{"formula": "O-deficient t-HfO2 (P42/nmc) with 3.12% of O sites vacant and uncompensated", "case": "clamped to the polar phase's (001) plane at 0% biaxial strain, in its own lowest orientation, Hf32O62 cell", "xc": "LDA", "remark": "not checked against measurements", "mean optical permittivity": 5.61}
{"formula": "ZrO2 in the tetragonal P42/nmc phase with 3.12% barium and 6.25% niobium substitution on the cation sublattice", "case": "stress-free, one quasi-random Zr29Nb2BaO64 cell", "xc": "PBEsol", "remark": "not checked against measurements; the tetragonal cell is distorted, and is tetragonal only on average; the cell is held, and may deform if free", "mean optical permittivity": 5.62}
{"formula": "layered Al-doped Pca2₁ HfO2, Al on 6.25% of cation sites filling adjacent cation planes ⊥ b in turn, with compensating vacancies on 1.56% of O sites", "case": "stress-free, Hf30Al2O63 cell", "xc": "HSE06", "remark": "not checked against measurements", "mean optical permittivity": 4.30}
{"formula": "Ce-substituted HfO2 with the tetragonal P42/nmc structure and an Ce cation fraction of 6.25%", "case": "clamped to the polar phase's (111) plane at +2% biaxial strain, in its own lowest orientation, one quasi-random Hf30Ce2O64 cell", "xc": "LDA", "remark": "not checked against measurements; the tetragonal cell is distorted, and is tetragonal only on average", "mean optical permittivity": 5.33}
{"formula": "Mn-substituted polar orthorhombic ZrO2 with Mn on 3.12% of cation sites and 1.56% of the O sites vacant to compensate it", "case": "stress-free, one quasi-random Zr31MnO63 cell", "xc": "HSE06", "remark": "not checked against measurements", "mean optical permittivity": 4.65}
{"formula": "P42/nmc tetragonal ZrO2, Ca on 3.12% of cation sites, compensating O vacancies on 1.56% of O sites", "case": "clamped to the polar phase's (001) plane at -2% biaxial strain, in its own lowest orientation, one quasi-random Zr31CaO63 cell", "xc": "r2SCAN+rVV10", "remark": "not checked against measurements", "mean optical permittivity": 5.06}
{"formula": "tetragonal (P42/nmc) ZrO2 with Sc on 3.12% of the cation sites and Nb on 3.12% of the cation sites", "case": "stress-free, one quasi-random Zr30ScNbO64 cell", "xc": "r2SCAN", "remark": "not checked against measurements", "mean optical permittivity": 5.10}
{"formula": "polar orthorhombic (Pca21) ZrO2 with Ta on 6.25% of the cation sites and N on 3.12% of the anion sites", "case": "stress-free, one quasi-random Zr30Ta2O62N2 cell", "xc": "HSE06", "remark": "not checked against measurements", "mean optical permittivity": 4.83}
{"formula": "Ba-substituted polar orthorhombic HfO2 with Ba on 9.38% of cation sites and 4.69% of the O sites vacant to compensate it", "case": "stress-free, one quasi-random Hf29Ba3O61 cell", "xc": "HSE06", "remark": "not checked against measurements; a more distorted form of the stress-free polar phase is lower", "mean optical permittivity": 4.33}
{"formula": "P42/nmc tetragonal HfO2, Ba on 6.25% of cation sites, compensating O vacancies on 3.12% of O sites", "case": "clamped to the polar phase's (001) plane at 0% biaxial strain, in its own lowest orientation, one quasi-random Hf30Ba2O62 cell", "xc": "PBEsol", "remark": "not checked against measurements; the tetragonal cell is distorted, and is tetragonal only on average", "mean optical permittivity": 5.05}
{"formula": "monoclinic (P21/c) Hf0.5Zr0.5O2 with Ba on 9.38% of the cation sites and compensating vacancies on 4.69% of the O sites", "case": "stress-free, one quasi-random Zr15Hf14Ba3O61 cell", "xc": "HSE06", "remark": "not checked against measurements", "mean optical permittivity": 4.31}
{"formula": "monoclinic (P21/c) ZrO2 with Ti on 3.12% of the cation sites", "case": "stress-free, one quasi-random Zr31TiO64 cell", "xc": "r2SCAN+rVV10", "remark": "not checked against measurements", "mean optical permittivity": 4.95}
{"formula": "P42/nmc tetragonal ZrO2, Ni on 6.25% of cation sites, compensating O vacancies on 3.12% of O sites", "case": "stress-free, one quasi-random Zr30Ni2O62 cell", "xc": "PBEsol", "remark": "not checked against measurements", "mean optical permittivity": 5.61}
{"formula": "tetragonal polymorph of HfO2 (P42/nmc) with 75% of its cations replaced by Zr so that one cation plane normal to the polar phase's a axis is filled before the adjacent one is started", "case": "stress-free, Zr24Hf8O64 cell", "xc": "LDA", "remark": "not checked against measurements", "mean optical permittivity": 5.50}
{"formula": "Li-doped monoclinic ZrO2 (P21/c) with Li on 6.25% of cation sites and charge-compensating vacancies on 4.69% of O sites", "case": "stress-free, one quasi-random Zr30Li2O61 cell", "xc": "HSE06", "remark": "not checked against measurements", "mean optical permittivity": 4.34}
{"formula": "tetragonal (P42/nmc) Hf0.5Zr0.5O2 with Ba on 3.12% of the cation sites and compensating vacancies on 1.56% of the O sites", "case": "clamped to the polar phase's (111) plane at +1% biaxial strain, in its own lowest orientation, one quasi-random Zr16Hf15BaO63 cell", "xc": "r2SCAN", "remark": "not checked against measurements; the tetragonal cell is distorted, and is tetragonal only on average", "mean optical permittivity": 4.88}
{"formula": "monoclinic (P21/c) HfO2 with La on 3.12% of the cation sites and F on 1.56% of the anion sites", "case": "stress-free, one quasi-random Hf31LaO63F cell", "xc": "r2SCAN+rVV10", "remark": "not checked against measurements", "mean optical permittivity": 4.55}
{"formula": "polar orthorhombic (Pca21) ZrO2 with Ga on 12.5% of the cation sites and F on 6.25% of the anion sites", "case": "stress-free, one quasi-random Zr28Ga4O60F4 cell", "xc": "r2SCAN+rVV10", "remark": "not checked against measurements", "mean optical permittivity": 4.79}
{"formula": "P42/nmc tetragonal Hf0.5Zr0.5O2, Sc on 12.5% of cation sites, compensating O vacancies on 3.12% of O sites", "case": "clamped to the polar phase's (111) plane at -2% biaxial strain, in its own lowest orientation, one quasi-random Hf14Zr14Sc4O62 cell", "xc": "PBEsol", "remark": "not checked against measurements", "mean optical permittivity": 5.29}
{"formula": "tetragonal (P42/nmc) HfO2 with Si on 12.5% of the cation sites, the dopants occupying adjacent cation planes in turn, normal to the c axis of the polar phase", "case": "stress-free, Hf28Si4O64 cell", "xc": "r2SCAN+rVV10", "remark": "not checked against measurements; the tetragonal cell is distorted, and is tetragonal only on average", "mean optical permittivity": 4.55}
{"formula": "Te-doped monoclinic ZrO2 (P21/c) with 12.5% of cation sites substituted", "case": "stress-free, one quasi-random Zr28Te4O64 cell", "xc": "PBEsol", "remark": "not checked against measurements", "mean optical permittivity": 5.61}
{"formula": "polar orthorhombic (Pca21) Hf0.5Zr0.5O2 with Ni on 6.25% of the cation sites and compensating vacancies on 3.12% of the O sites", "case": "stress-free, one quasi-random Hf15Zr15Ni2O62 cell", "xc": "r2SCAN+rVV10", "remark": "not checked against measurements", "mean optical permittivity": 4.86}
{"formula": "tetragonal (P42/nmc) Hf0.5Zr0.5O2 with Al on 12.5% of the cation sites, Si on 6.25% of the cation sites and compensating vacancies on 3.12% of the O sites", "case": "stress-free, one quasi-random Hf13Zr13Al4Si2O62 cell", "xc": "LDA", "remark": "not checked against measurements; the tetragonal cell is distorted, and is tetragonal only on average", "mean optical permittivity": 4.91}
{"formula": "monoclinic (P21/c) HfO2 with Mg on 6.25% of the cation sites and compensating vacancies on 3.12% of the O sites", "case": "stress-free, one quasi-random Hf30Mg2O62 cell", "xc": "HSE06", "remark": "not checked against measurements", "mean optical permittivity": 4.15}
{"formula": "polar o-HfO2 co-doped on the cation sublattice with Y (6.25%) and Nb (6.25%)", "case": "stress-free, one quasi-random Hf28Y2Nb2O64 cell", "xc": "LDA", "remark": "not checked against measurements", "mean optical permittivity": 5.25}
{"formula": "polar orthorhombic (Pca2_1) ZrO2, Si on 6.25% of cation sites, dopants filling adjacent cation planes in turn, planes normal to the polar phase's c axis", "case": "stress-free, Zr30Si2O64 cell", "xc": "r2SCAN+rVV10", "remark": "not checked against measurements", "mean optical permittivity": 4.93}
{"formula": "tetragonal (P42/nmc) HfO2 with Y on 9.38% of the cation sites and P on 9.38% of the cation sites", "case": "stress-free, one quasi-random Hf26Y3P3O64 cell", "xc": "HSE06", "remark": "not checked against measurements; the tetragonal cell is distorted, and is tetragonal only on average; the cell is held, and may deform if free", "mean optical permittivity": 4.18}
{"formula": "P21/c-phase HfO2 with 12.5% of cation sites Gd, 6.25% of cation sites Ce and 3.12% of O sites vacant to compensate charge", "case": "stress-free, one quasi-random Hf26Gd4Ce2O62 cell", "xc": "r2SCAN+rVV10", "remark": "not checked against measurements", "mean optical permittivity": 4.59}
{"formula": "P42/nmc tetragonal ZrO2, Tm on 18.8% of cation sites, compensating O vacancies on 4.69% of O sites", "case": "stress-free, one quasi-random Zr26Tm6O61 cell", "xc": "PBEsol", "remark": "not checked against measurements; nearer to cubic than to tetragonal", "mean optical permittivity": 5.31}
{"formula": "P42/nmc tetragonal HfO2, Y on 6.25% of cation sites, compensating O vacancies on 1.56% of O sites", "case": "clamped to the polar phase's (111) plane at +1% biaxial strain, in its own lowest orientation, one quasi-random Hf30Y2O63 cell", "xc": "PBEsol", "remark": "not checked against measurements; the tetragonal cell is distorted, and is tetragonal only on average", "mean optical permittivity": 5.07}
{"formula": "P42/nmc tetragonal Hf0.5Zr0.5O2, La on 6.25% of cation sites, compensating O vacancies on 1.56% of O sites", "case": "clamped to the polar phase's (001) plane at -1% biaxial strain, in its own lowest orientation, one quasi-random Hf15Zr15La2O63 cell", "xc": "LDA", "remark": "not checked against measurements", "mean optical permittivity": 5.35}
{"formula": "tetragonal (P42/nmc) HfO2 with V on 12.5% of the cation sites and compensating vacancies on 3.12% of the cation sites", "case": "stress-free, one quasi-random Hf27V4O64 cell", "xc": "r2SCAN+rVV10", "remark": "not checked against measurements; the tetragonal cell is distorted, and is tetragonal only on average", "mean optical permittivity": 4.96}